{"formula": "SiN(C(CH3)(NCH3))(CH3)* → Me-amd* + Si* on Ru(0001)", "case": "Me-amd: N,N'-dimethylacetamidinate", "xc": "harmonic transition-state theory on rev-vdW-DF2", "remark": "this method missed its lab check on barriers", "log10 of the forward rate constant in s⁻¹ (200 °C)": 10.2, "log10 of the forward rate constant in s⁻¹ (300 °C)": 10.8, "log10 of the forward rate constant in s⁻¹ (400 °C)": 11.3, "log10 of the backward rate constant in s⁻¹ (300 °C, per site at unit coverages)": 8.0}
{"formula": "the reaction CHCN* → CH* + CN* on Al-terminated RuAl(100)", "xc": "harmonic transition-state theory on rev-vdW-DF2", "remark": "this method missed its lab check on barriers", "log10 of the forward rate constant in s⁻¹ (200 °C)": -7.2, "log10 of the forward rate constant in s⁻¹ (300 °C)": -3.8, "log10 of the forward rate constant in s⁻¹ (400 °C)": -1.3, "log10 of the backward rate constant in s⁻¹ (300 °C, per site at unit coverages)": 3.3}
{"formula": "the reaction MoI4* + H* → MoI3* + HI* on Si-terminated Mo3Si(110)", "xc": "harmonic transition-state theory on optB88-vdW//rev-vdW-DF2", "remark": "the same calculation in rev-vdW-DF2 missed its lab check on barriers; the barrier may be too low, as DFT didn't follow the whole path", "log10 of the forward rate constant in s⁻¹ (200 °C, per site at unit coverages)": -0.6, "log10 of the forward rate constant in s⁻¹ (300 °C, per site at unit coverages)": 2.1, "log10 of the forward rate constant in s⁻¹ (400 °C, per site at unit coverages)": 4.0, "log10 of the backward rate constant in s⁻¹ (300 °C, per site at unit coverages)": 1.9}
{"formula": "surface reaction MoO(CH2CHCH2)_ads → Mo(CH2CHCH2)_ads + O_ads on single-crystal Mo(321)", "xc": "harmonic transition-state theory on optB88-vdW//rev-vdW-DF2", "remark": "the same calculation in rev-vdW-DF2 missed its lab check on barriers", "log10 of the forward rate constant in s⁻¹ (200 °C)": 7.8, "log10 of the forward rate constant in s⁻¹ (300 °C)": 8.7, "log10 of the forward rate constant in s⁻¹ (400 °C)": 9.3, "log10 of the backward rate constant in s⁻¹ (300 °C, per site at unit coverages)": 7.3}
{"formula": "SiH3Cl(ads) → SiH2Cl(ads) + H(ads) on Si-terminated CoSi2(111)", "xc": "harmonic transition-state theory on rev-vdW-DF2", "remark": "this method missed its lab check on barriers; DFT didn't follow the whole path", "log10 of the forward rate constant in s⁻¹ (200 °C)": 9.4, "log10 of the forward rate constant in s⁻¹ (300 °C)": 10.0, "log10 of the forward rate constant in s⁻¹ (400 °C)": 10.4, "log10 of the backward rate constant in s⁻¹ (300 °C, per site at unit coverages)": 1.8, "log10 of the reaction probability per collision from the gas (300 °C)": -2.8}
{"formula": "MoOCl3* → MoOCl2* + Cl* on the Mo/Si-terminated (110) surface of tetragonal MoSi2", "xc": "harmonic transition-state theory on optB88-vdW//rev-vdW-DF2", "remark": "the same calculation in rev-vdW-DF2 missed its lab check on barriers", "log10 of the forward rate constant in s⁻¹ (200 °C)": 9.5, "log10 of the forward rate constant in s⁻¹ (300 °C)": 10.1, "log10 of the forward rate constant in s⁻¹ (400 °C)": 10.5, "log10 of the backward rate constant in s⁻¹ (300 °C, per site at unit coverages)": 10.2, "log10 of the reaction probability per collision from the gas (300 °C)": 0.0}
{"formula": "the reaction Al(C2H5)2Cl* → Al(C2H5)2* + Cl* on Al-terminated γ-TiAl(110)", "xc": "harmonic transition-state theory on RPBE//rev-vdW-DF2", "remark": "a reactant or product has no intact minimum", "log10 of the forward rate constant in s⁻¹ (200 °C)": 10.1, "log10 of the forward rate constant in s⁻¹ (300 °C)": 10.5, "log10 of the forward rate constant in s⁻¹ (400 °C)": 10.8, "log10 of the reaction probability per collision from the gas (300 °C)": -4.4}
{"formula": "the reaction CHCHCHCHC* → CHCHCH* + CHC* on Al/Ni-terminated NiAl(110)", "xc": "harmonic transition-state theory on rev-vdW-DF2", "remark": "this method missed its lab check on barriers", "log10 of the forward rate constant in s⁻¹ (200 °C)": -0.5, "log10 of the forward rate constant in s⁻¹ (300 °C)": 1.8, "log10 of the forward rate constant in s⁻¹ (400 °C)": 3.4, "log10 of the backward rate constant in s⁻¹ (300 °C, per site at unit coverages)": 6.6}
{"formula": "the reaction cyclo[CH2CH2CH2CH2CH2CH2CH2CH]* → cyclo[CH2CH2CH2CH2CH2CH2CHCH]* + H* on Ir(211)", "xc": "harmonic transition-state theory on r²SCAN+rVV10//rev-vdW-DF2", "remark": "the same calculation in rev-vdW-DF2 missed its lab check on barriers", "log10 of the forward rate constant in s⁻¹ (200 °C)": 10.2, "log10 of the forward rate constant in s⁻¹ (300 °C)": 10.8, "log10 of the forward rate constant in s⁻¹ (400 °C)": 11.2, "log10 of the backward rate constant in s⁻¹ (300 °C, per site at unit coverages)": 1.6}
{"formula": "surface reaction CHC(CF2)O_ads → CHC(CF)O_ads + F_ads on single-crystal Cu(111)", "xc": "harmonic transition-state theory on rev-vdW-DF2", "remark": "this method missed its lab check on barriers", "log10 of the forward rate constant in s⁻¹ (200 °C)": 7.7, "log10 of the forward rate constant in s⁻¹ (300 °C)": 8.6, "log10 of the forward rate constant in s⁻¹ (400 °C)": 9.3, "log10 of the backward rate constant in s⁻¹ (300 °C, per site at unit coverages)": 7.5}
{"formula": "surface reaction SiCl2F* → SiCl2* + F* on the Ni-terminated δ-Ni2Si(100) surface (axes b < a < c)", "xc": "harmonic transition-state theory on rev-vdW-DF2", "remark": "this method missed its lab check on barriers", "log10 of the forward rate constant in s⁻¹ (200 °C)": 1.4, "log10 of the forward rate constant in s⁻¹ (300 °C)": 3.4, "log10 of the forward rate constant in s⁻¹ (400 °C)": 4.8, "log10 of the backward rate constant in s⁻¹ (300 °C, per site at unit coverages)": 8.1}
{"formula": "CH2CCHCC(a) → CHCCHCC(a) + H(a) on RhAl(110)-Al/Rh", "xc": "harmonic transition-state theory on optB88-vdW//rev-vdW-DF2", "remark": "the same calculation in rev-vdW-DF2 missed its lab check on barriers", "log10 of the forward rate constant in s⁻¹ (200 °C)": 6.7, "log10 of the forward rate constant in s⁻¹ (300 °C)": 8.0, "log10 of the forward rate constant in s⁻¹ (400 °C)": 8.8, "log10 of the backward rate constant in s⁻¹ (300 °C, per site at unit coverages)": 7.1}
{"formula": "surface reaction CH3NH2_ads → CH3NH_ads + H_ads on single-crystal Ni(111)", "xc": "harmonic transition-state theory on rev-vdW-DF2", "remark": "this method missed its lab check on barriers", "log10 of the forward rate constant in s⁻¹ (200 °C)": 1.7, "log10 of the forward rate constant in s⁻¹ (300 °C)": 3.7, "log10 of the forward rate constant in s⁻¹ (400 °C)": 5.1, "log10 of the backward rate constant in s⁻¹ (300 °C, per site at unit coverages)": 3.3, "log10 of the reaction probability per collision from the gas (300 °C)": -3.5}
{"formula": "rearrangement of adsorbed Ta(NH)Cl4 to adsorbed Ta(HCl)NCl3 on the N-terminated (10-11) surface of ε-TaN", "xc": "harmonic transition-state theory on optB88-vdW//rev-vdW-DF2", "remark": "the same calculation in rev-vdW-DF2 missed its lab check on barriers; a bond is so stretched that an adsorbate may be little more than its pieces; the barrier may be too low, as DFT didn't follow the whole path; the barrier may be far too high, as the path may not begin at the reactant's lowest pose", "log10 of the forward rate constant in s⁻¹ (200 °C)": -14.3, "log10 of the forward rate constant in s⁻¹ (300 °C)": -9.4, "log10 of the forward rate constant in s⁻¹ (400 °C)": -6.0}
{"formula": "reaction WH2Cp2* + H* → WHCp2* + H2* on W(110)", "xc": "harmonic transition-state theory on r²SCAN+rVV10//rev-vdW-DF2", "remark": "the same calculation in rev-vdW-DF2 missed its lab check on barriers; the barrier may be far too high, as the path may not begin at the reactant's lowest pose", "log10 of the forward rate constant in s⁻¹ (200 °C, per site at unit coverages)": -47.8, "log10 of the forward rate constant in s⁻¹ (300 °C, per site at unit coverages)": -36.8, "log10 of the forward rate constant in s⁻¹ (400 °C, per site at unit coverages)": -29.0, "log10 of the backward rate constant in s⁻¹ (300 °C, per site at unit coverages)": -30.0}
{"formula": "N,N'-dimethylacetamidinate (Me-amd) dissociation Al(Me-amd)Cl2* → AlCl2* + Me-amd* on Al/Co-terminated CoAl(110)", "case": "Me-amd: N,N'-dimethylacetamidinate", "xc": "harmonic transition-state theory on optB88-vdW//rev-vdW-DF2", "remark": "the same calculation in rev-vdW-DF2 missed its lab check on barriers", "log10 of the forward rate constant in s⁻¹ (200 °C)": 11.7, "log10 of the forward rate constant in s⁻¹ (300 °C)": 12.0, "log10 of the forward rate constant in s⁻¹ (400 °C)": 12.1, "log10 of the backward rate constant in s⁻¹ (300 °C, per site at unit coverages)": 12.5, "log10 of the reaction probability per collision from the gas (300 °C)": 0.0}
{"formula": "splitting of surface-bound HBr into bromine and hydrogen adatoms on the Si-terminated (021) face of TiSi2 in the C49 structure (a axis shortest, b axis longest)", "xc": "harmonic transition-state theory on r²SCAN+rVV10//rev-vdW-DF2", "remark": "the same calculation in rev-vdW-DF2 missed its lab check on barriers", "log10 of the forward rate constant in s⁻¹ (200 °C)": 12.4, "log10 of the forward rate constant in s⁻¹ (300 °C)": 12.3, "log10 of the forward rate constant in s⁻¹ (400 °C)": 12.3, "log10 of the backward rate constant in s⁻¹ (300 °C, per site at unit coverages)": -3.7, "log10 of the reaction probability per collision from the gas (300 °C)": -0.3}
{"formula": "the reaction Co(acac)* + O* → Co* + CH3C(O)2CHC(CH3)O* on Co(0001)", "case": "acac: acetylacetonate", "xc": "harmonic transition-state theory on r²SCAN+rVV10//rev-vdW-DF2", "remark": "the same calculation in rev-vdW-DF2 missed its lab check on barriers; only an estimate, as no saddle converged", "log10 of the forward rate constant in s⁻¹ (200 °C, per site at unit coverages)": -1.1, "log10 of the forward rate constant in s⁻¹ (300 °C, per site at unit coverages)": 1.2, "log10 of the forward rate constant in s⁻¹ (400 °C, per site at unit coverages)": 2.9, "log10 of the backward rate constant in s⁻¹ (300 °C, per site at unit coverages)": 4.9}
{"formula": "dissociation of adsorbed TiF into adsorbed Ti and F on Al-terminated Al3Ti(110)", "xc": "harmonic transition-state theory on rev-vdW-DF2", "remark": "this method missed its lab check on barriers", "log10 of the forward rate constant in s⁻¹ (200 °C)": 1.2, "log10 of the forward rate constant in s⁻¹ (300 °C)": 3.1, "log10 of the forward rate constant in s⁻¹ (400 °C)": 4.5, "log10 of the backward rate constant in s⁻¹ (300 °C, per site at unit coverages)": 11.1}
{"formula": "the reaction AlH3Cl* → AlH2Cl* + H* on Al/Ir-terminated IrAl(110)", "xc": "harmonic transition-state theory on optB88-vdW//rev-vdW-DF2", "remark": "the same calculation in rev-vdW-DF2 missed its lab check on barriers; a bond is so stretched that an adsorbate may be little more than its pieces; the barrier may be too low, as DFT didn't follow the whole path", "log10 of the forward rate constant in s⁻¹ (200 °C)": 10.9, "log10 of the forward rate constant in s⁻¹ (300 °C)": 11.3, "log10 of the forward rate constant in s⁻¹ (400 °C)": 11.6, "log10 of the backward rate constant in s⁻¹ (300 °C, per site at unit coverages)": 5.8}
{"formula": "TaF4(ads) → TaF3(ads) + F(ads) on Al-terminated Al3Ta(110)", "xc": "harmonic transition-state theory on r²SCAN+rVV10//rev-vdW-DF2", "remark": "the same calculation in rev-vdW-DF2 missed its lab check on barriers", "log10 of the forward rate constant in s⁻¹ (200 °C)": 6.2, "log10 of the forward rate constant in s⁻¹ (300 °C)": 7.3, "log10 of the forward rate constant in s⁻¹ (400 °C)": 8.1, "log10 of the backward rate constant in s⁻¹ (300 °C, per site at unit coverages)": 10.6}
{"formula": "reaction NiCp2* + H* → Ni(Cp)* + CpH* on Ni/Si-terminated NiSi(111)", "xc": "harmonic transition-state theory on RPBE//rev-vdW-DF2", "remark": "the surface itself rearranges; the saddle is only one stage's, and another may be higher; DFT didn't follow the whole path", "log10 of the forward rate constant in s⁻¹ (200 °C, per site at unit coverages)": -6.9, "log10 of the forward rate constant in s⁻¹ (300 °C, per site at unit coverages)": -3.5, "log10 of the forward rate constant in s⁻¹ (400 °C, per site at unit coverages)": -1.0, "log10 of the backward rate constant in s⁻¹ (300 °C, per site at unit coverages)": -16.1}
{"formula": "SiCl* dissociation to Cl* and Si* on the Si-terminated (112) surface of tetragonal WSi2", "xc": "harmonic transition-state theory on optB88-vdW//rev-vdW-DF2", "remark": "the same calculation in rev-vdW-DF2 missed its lab check on barriers", "log10 of the forward rate constant in s⁻¹ (200 °C)": 9.0, "log10 of the forward rate constant in s⁻¹ (300 °C)": 9.6, "log10 of the forward rate constant in s⁻¹ (400 °C)": 10.0, "log10 of the backward rate constant in s⁻¹ (300 °C, per site at unit coverages)": 4.7}
{"formula": "surface reaction CHCHCHCO_ads → CCHCHCO_ads + H_ads on single-crystal Rh(111)", "xc": "harmonic transition-state theory on optB88-vdW//rev-vdW-DF2", "remark": "the same calculation in rev-vdW-DF2 missed its lab check on barriers", "log10 of the forward rate constant in s⁻¹ (200 °C)": 10.4, "log10 of the forward rate constant in s⁻¹ (300 °C)": 10.9, "log10 of the forward rate constant in s⁻¹ (400 °C)": 11.3, "log10 of the backward rate constant in s⁻¹ (300 °C, per site at unit coverages)": 7.9}